DFT results

1. Ge2 Pd3 Pt2 Sn3 (space group P3m1), P = 2 GPa: SCAN theoretical band gap 0.0 eV
2. K1 O1 Se1 Ti1 (space group Pmm2), +0.75% (100) biaxial strain: PBE theoretical band gap 0.0 eV
3. Se1 Te1 W1 (space group P-3m1), +1% (0001) biaxial strain: HSE06@PBE theoretical band gap 1.0 eV
4. InGa2As3 (space group I-4m2): RPBE theoretical band gap 0.0 eV
5. Ge2N2O (space group Cmc21): GW (G0W0 from PBE) theoretical band gap 4.4 eV
6. Mg1 O2 Sn1 (space group P4mm), P = 4 GPa: LDA theoretical band gap 0.8 eV
7. fluorite HfH2 (space group Fm-3m): PBE theoretical band gap 0.0 eV
8. Ba1 Ca1 O6 Ti2 (space group Fm-3m), +1% (110) biaxial strain: HSEsol theoretical band gap 3.2 eV